Simulation summary

orthorhombic copper metagermanate, Ru at the Ge position, 25% Ru; HSE06 hybrid DFT (remark: not the ground state; doubtful); net spin moment of the cell 3.999 μB
NbVO$_{5}$ (space group #62), Zr at the vanadium position, 1 in 4; r2SCAN+D3(BJ)-ATM; net spin moment of the cell 1 μB; largest spin moment on one atom 0.216 μB